DFT results

TiSe2 (P63mc), at 4 GPa
functional: HSE06+D3(BJ)
remark: doubtful: it includes the strain energy of another functional's geometry
H − H(R-3m): -79.15 meV atom⁻¹